Formula; Space group; Case; Functional; Remark; Result
Si2CN4; Aea2; Ti on C's site, with chemical potentials relative to the elements of -3.99 eV for Ti and 0 eV for C; r2SCAN with HSE06 band edges; "the host itself is unstable; the chemical potentials are unsure; not converged with the cell's size; an unsure finite-size correction; not checked against measurements"; "charge-state -3 formation energy (E_F at the VB maximum) 17.64 eV; charge-state -4 formation energy (E_F at the VB maximum) 23.16 eV"
(110)-cut slab of B1-ZnO (Fm-3m) with 10 cationic layers and vacuum on both sides; -; cell: 2×2, cell area: 51 Å², HF uptake: 3 per face per cell; one-shot HSE06 on r2SCAN+rVV10 orbitals and geometries; not checked against measurements; "γ_surf (mean of both faces, relative to the crystal and free HF at 0 K) -0.5 J m⁻²; excess energy over bulk wurtzite (space group P63mc) and isolated HF at 0 K 178.8 meV per cation; relative energy of the parent bulk structure with respect to wurtzite (P63mc) 256.7 meV per cation; adsorption energy per HF relative to the bare film (negative if favorable) -2.264 eV"
Ge–O bond cleavage in Ge(OH)₃-OGe(OH)₃ (a cluster model of GeO₂) by HF₂⁻ in aqueous solution; -; cluster-continuum, 1 added explicit waters, etchant at 1 M, addition–elimination via an adduct; ωB97M-V/SMD//B3LYP-D4; "this method missed its lab check; in ωB97M-V/SMD it lies below a neighboring minimum, so is no barrier from that side; with so few waters the separated reactants lie too high, so the etchant seems too reactive"; Gibbs free energy of the second transition state (H transfer) relative to the separated reactants at 25 °C 3.4 kJ mol⁻¹
β-Si3N4(0001) with 6.0 Si-H and 6.0 NH per nm²; -; etch step (*N)2(*NH)SiH + HF(g) + NH3(g) → (*N)2(*NH)SiF + H2(g) + NH3(g) (HF replacing H, with NH3 as the proton's relay), 1.50 nm² cell; HSE06-D3(BJ)//r2SCAN+rVV10; -; "calculated initial thin-slab band gap including surface states 4.93 eV; slab HOMO energy vs. vacuum before the reaction step -5.74 eV; lowest unoccupied level of the slab relative to the vacuum level before reaction -0.82 eV; calculated E_g (thin slab with surface states, after the step, any gaseous product desorbed) 4.95 eV; highest occupied orbital energy ε_HOMO of the slab relative to E_vac (post-step, any volatile product removed) -5.87 eV; lowest unoccupied eigenvalue of the reacted slab, referenced to the vacuum level, with no gas-phase products present -0.91 eV"
diamond cubic Si; Fd-3m; In on Si's site next to S on Si's site, net spin 0 μB at charge +1 and 1 μB at charge 0; HISS; -; "offset ΔQ of the potential energy curve minima for charge states +1 and 0 1.08 amu^½ Å; largest atom displacement on changing charge state, +1/0 0.08 Å"
monoclinic InGaZnO₄; P2/m; Sn-vacancy pair (Sn_{Ga}–Vac_{Zn}), ordered cation arrangement, net magnetization 1 μB (q = 0), 0 μB (q = -1); HISS; "one charge is never the lowest (negative U); this method missed its lab check"; "(0/−) defect level above the top of the valence band 1.42 eV; (0/−) defect level below the bottom of the conduction band 2.62 eV"
saddle point for the gas-phase TaH₃I₂ + SiH₄ → TaH₄I + SiH₃I ligand-exchange reaction; -; along the singlet reaction coordinate; ωB97X-D3(BJ); -; "imaginary-mode wavenumber (magnitude) 243 1/cm; length of the additional Ta-Si bond between the two reactants 2.65 Å; Mayer bond order (MBO) of the additional Ta–Si bond linking the reactants 0.44; length of the additional Ta-H bond between the two reactants 2.06 Å; Mayer bond order (MBO) of the additional Ta–H bond linking the reactants 0.22; Hirshfeld charge of the first reactant fragment -0.14 e"
the reaction Sc(N(CH3)2)3* + H* → Sc(N(CH3)2)2* + HN(CH3)2* on Al/Sc-terminated Al3Sc(111) precovered with 10.3 H per nm²; -; 2.03 nm² cell; r2SCAN+rVV10//rev-vdW-DF2; "the same calculation in rev-vdW-DF2 missed its lab check on clean surfaces' barriers; the surface itself rearranges; the barrier may be too low, as DFT didn't follow the whole path; DFT didn't follow the whole path"; activation energy relative to the separately adsorbed reactants 0.91 eV
hydroxylated anatase TiO₂(001) surface (4.7 terminal OH/nm²); -; "Cl atom (bonded to Hf, and to Ti of the surface; one of 3 alike) of intact adsorbed HfCl4, 0.78 nm⁻² coverage"; PBEsol ΔSCF on r2SCAN+rVV10 geometries; "its lab check passed, but had no case like this; the real surface's full reconstruction is left out"; Cl 2p3/2 core-level binding energy (CLBE, from the surface's pre-adsorption vacuum level, aligned to one measured peak) 204.21 eV
4H-SiC; P63mc; Mo on C's site, 4H polytype, hexagonal (h) C site, neutral, Mo relaxed off the site, like an interstitial beside a vacancy; PBEsol (partly with r2SCAN force constants) + T-matrix; "not checked against measurements; from a small supercell, whose images affect the defect strongly"; ν_res, lowest resonant scattering frequency of phonons, sharp or broad, from phase shifts 4.9 THz
N migration (outward) at RuAl(100) (Al termination); -; 5.6 N/nm² adlayer (4 per cell), initial state: weakest-bound atom at its most stable site up to 2.15 Å deep, final state: at its most stable surface site, others adsorbed throughout; BEEF-vdW on rescaled rev-vdW-DF2 geometries; "not checked against measurements; metastable, as a structure with another adatom moved lies lower; the saddle leads to a state with another adatom moved; not the effective barrier, as the route passes a lower minimum that would trap the atom"; energy of the saddle point relative to the starting site, without zero-point energy 0.08 eV
h-BN; -; Be-vacancy pair (Be_{B}–Vac_{N}), at the measured lattice, charge 0, atom: B with 2 N at 1.43 to 1.45 Å, 1.4 Å from the defect; r2SCAN ΔSCF; such values missed their lab check, which had only other elements; "B 1s XPS chemical shift relative to the defect-free host 0.33 eV; B 1s BE shift due to initial-state effects, relative to the perfect lattice 1.21 eV; final-state term of the B 1s CLS (referenced to the defect-free bulk) -0.88 eV"
O vacancy with 2 N in place of 2 O beside it near the interface of monoclinic HfO2(001) on amorphous SiO2; -; at a depth of 0.7 Å in monoclinic HfO₂ from interface 1; HSE; "one site in one model; a metastable level; involves a charge at which two N have bonded as N2 or its anion; the defect moves or rebonds away from this site; a nearby site is lower; a lower state of another sort isn't counted; this method missed its lab check"; thermodynamic transition level ε(+4/+3) referenced to the valence band maximum of monoclinic HfO₂ 1.51 eV
ZB InP; -; P self-interstitial, charge 0, Cs symmetry, local vibrational mode: the highest of 3 found about its light atoms, mainly a stretch of P-P; PBEsol at r2SCAN's lattice; -; harmonic mode frequency ω (64-site supercell, Brillouin zone sampled at one point) 478 1/cm
orthorhombic PdSi; Pnma; freestanding 0.86-nm-thick (010)-oriented thin film, 5-atomic-layer film with current flowing along [001] at 300 K; PBEsol + non-self-consistent spin-orbit coupling on rescaled r2SCAN geometries; not checked against measurements; "ballistic Landauer conductance per width 3.77 G₀/nm; ballistic conductance per unit cross-sectional area 0.340 ×10¹⁵ S/m²; ballistic conductance per area normalized to the bulk value 0.737; relative conductivity σ/σ_bulk (constant-τ approximation, same τ for both) 0.369"
clean W-terminated WC(0001) surface with an adsorbed Nb_2 cluster; -; best structure from the search, no reaction with the substrate; r2SCAN+rVV10; this method missed its lab check; "cluster binding energy per atom vs. separated adatoms on the surface (positive = bound) 0.20 eV; adatom detachment energy (one atom, final state an isolated adatom) 0.40 eV; formation energy per metal atom (reference: bulk metal) 0.77 eV; binding energy per atom relative to free atoms (positive = bound) 5.99 eV"
gaseous Ga(SiMe3)Cl2; -; name: dichloro(trimethylsilyl)gallium; G0W0@ωB97X-D3(BJ)//ωB97X-D3(BJ); not checked against measurements; "ionization energy of occupied level 8, counted from the highest, degenerate levels grouped 14.4 eV; ionization energy of occupied level 9, counted from the highest, degenerate levels grouped 14.6 eV; ionization energy of occupied level 10, counted from the highest, degenerate levels grouped 14.9 eV; ionization energy of occupied level 11, counted from the highest, degenerate levels grouped 15.2 eV; ionization energy of occupied level 12, counted from the highest, degenerate levels grouped 16.6 eV; ionization energy of occupied level 13, counted from the highest, degenerate levels grouped 22.6 eV"
beta-Ga₂O₃; C2/m; Li-S pair (Li_{Ga}–S_{O}), charge +2, on the Ga site with 6 O at 1.94 to 2.07 Å and the O site with 4 Ga at 1.87 to 2.07 Å, atom: O with 1 S at 1.60 Å and 1 Ga at 1.92 Å, 1.6 Å from the defect; r2SCAN ΔSCF; such values missed their lab check; "O 1s core-level shift relative to the same site in the perfect crystal 2.57 eV; O 1s BE shift referenced to the mean over O sites in the pristine host 2.34 eV; initial-state component of the oxygen 1s XPS chemical shift, referenced to the same crystallographic site in the defect-free host 2.55 eV; screening contribution to the O 1s binding-energy shift with respect to the corresponding site in the pristine crystal 0.02 eV"
outward H diffusion at stepped Mo(321); -; H coverage 10.8 nm⁻² (6 per cell), least strongly bound atom, lowest-energy site at depth 2.15–4.3 Å → lowest-energy subsurface site at depth ≤ 2.15 Å, others stay on the surface; BEEF-vdW on rescaled rev-vdW-DF2 geometries; "not checked against measurements; not the effective barrier, as the route passes a lower minimum that would trap the atom"; energy of the saddle point relative to the starting site, without zero-point energy 0.31 eV
Ru(0001), with a quarter layer of O in hcp hollows (2×2); -; "band of the rock of CH3 bonded to Si (mixed with the antisymmetric Si-C stretch of CH3 bonded to Si; the 2nd highest in wavenumber of 3 such; 2 modes per cell) at the reacting site after the step SiMe3(NMe2) → SiMe3* + NMe2*, 1.0 nm² cell"; r2SCAN+rVV10; "not checked against measurements; the product may have lower forms"; IR intensity per cell from the dynamic dipole normal to the surface 0.3 km/mol
amorphous indium gallium zinc oxide with an atomic ratio of In:Ga:Zn = 1:3:6; -; "hydroxyl's O at interstitial H (charge -1; with two electrons trapped on metals)"; HSE06 on r2SCAN geometries; "such values missed their lab check; a learned potential made the glass; some sites may ionize in a larger cell; some sites include a lasting rearrangement of the glass; most sites are probably less stable than at charge +1"; "mean absolute nuclear quadrupole coupling constant C_Q of oxygen-17 across the 3 sites bonded to 1 indium and 2 zinc neighbours 5.41 MHz; average of abs(C_Q) for oxygen-17 over the 4 sites where it is bound to 2 Zn 5.83 MHz; average of abs(C_Q) for oxygen-17 over the 4 sites where it is bound to 3 Zn 5.85 MHz"
tetragonal Ti₂N; P4₂/mnm; vacancy-mediated migration of Ga, Ti sublattice, paired with V_Ti, rich limits at the elemental references or the onset of spontaneous vacancy formation, other compounds not considered; PBEsol on r2SCAN geometries; "the same calculation in r2SCAN missed its lab check; diffusion in real samples may be far faster"; "Q with thermal equilibrium vacancies (Ti-rich limit) 5.99 eV; Q with thermal equilibrium vacancies (N-rich limit) 3.78 eV"
the reaction MoO(OH)Br2* → MoO2Br2* + H* on Si-terminated Mo5Si3(110); -; -; rev-vdW-DF2; this method puts whole depositions too far uphill; energy change of the surface reaction, each species adsorbed on its own 0.09 eV
a regular Si-O bond near the interface of HfO2 on Si(001); -; 0.4 Å into the Si from interface 1, the upper (001) face of Si against HfO2, total charge 0, reaction: Si-O + H2O → Si-OH + H-O; r2SCAN+rVV10; "one path at one site in one model; the bonds that change differ from those named; not checked against measurements"; "barrier for the forward reaction 1.50 eV; reverse reaction barrier 0.77 eV; reaction energy 0.72 eV"
vapor-phase ligand metathesis of WBr₅ with SiH₂Cl₂ giving WBr₄Cl and SiH₂BrCl; -; -; CCSD(T)//ωB97X-D3(BJ); "not checked against measurements; strong spin-orbit coupling is left out"; 298 K reaction enthalpy 8.5 kJ mol⁻¹
chlorinated monoclinic HfO2(-111), with 9.2 Cl per nm²; -; ligand transfer Cl* + CF3COOH → CF3COO* + HCl, which hands CF3COO to a top Hf atom (originally bonded to 4 O and 3 Cl), 1.31 nm² cell; r2SCAN+rVV10; "not checked against measurements; a far lower form of the product probably exists; includes the strain of a crowded layer"; reaction energy to the adsorbed products, referenced to the separated reactants, excluding desorption -0.22 eV
Cl-substituted GaN (P63mc, N-site dopant fraction 6.25%, dopant concentration 2.7×10²¹ cm⁻³); -; periodically doped with neutral impurities, r2SCAN cell parameters from before doping, excluding SOC; HSE06 on r2SCAN geometries; not checked against measurements; calculated host bandgap before doping 3.199 eV
Mg-doped polar orthorhombic HfO₂ (Pca2₁) with Mg on 6.25% of cation sites and charge-compensating vacancies on 3.12% of O sites; -; film constrained in plane to the (111) net of the polar phase, biaxially strained by +2%, own lowest-energy orientation, alloy modeled by one Hf₃₀Mg₂O₆₂ SQS; r2SCAN+rVV10; -; "mean Bader net atomic charge on magnesium 1.76 e; mean Bader net atomic charge on hafnium 2.73 e; mean Bader net atomic charge on oxygen -1.38 e"
amorphous indium gallium zinc oxide with an atomic ratio of In:Ga:Zn = 3:1:2; -; "Zn atom (bonded to 3 O; to 4 O without the defect; 1.80 Å from the defect) at an O vacancy (charge 0; the missing O was bonded to 1 In and 2 Zn; nearest metals Zn at 1.7 Å, Zn at 1.8 Å, In at 1.8 Å, In at 3.2 Å and Ga at 3.5 Å)"; HSE06 on r2SCAN geometries; "such values missed their lab check; a learned potential made the glass"; ⁶⁷Zn quadrupole coupling constant (C_Q) -10.6 MHz
α-GaN; -; Sn-F pair (Sn_{Ga}–Fᵢ), charge +1, C1 symmetry, local vibrational mode: the highest of 3, mostly of atoms other than the defect's F; RPBE at r2SCAN's lattice; may lie within the host's longitudinal optical band; harm. freq. 745 1/cm
amorphous In-Zn oxide (In:Zn = 5:1); -; "In atom (bonded to 5 O; to 6 O without the defect; 2.44 Å from the defect) at an O vacancy (charge 0; the missing O was bonded to 3 In; nearest metals In at 2.3 Å, In at 2.3 Å, In at 2.4 Å, In at 2.8 Å and In at 3.2 Å)"; HSE06 on r2SCAN geometries; "such values missed their lab check, which had only other elements; a learned potential made the glass"; C_Q (e²qQ/h) of ¹¹⁵In 249 MHz
pristine Ni(111) surface; -; etch step NF3(g) → 2 F (each on 3 Ni) + NF (on 3 Ni) (NF3 breaking its N-F bond), periodic surface cell, 0.83 nm² in area; transition-state theory on r2SCAN+rVV10; not checked against measurements; log10 of the reaction rate per free site (s⁻¹) from the gas at 1 Torr and 600 °C 4.2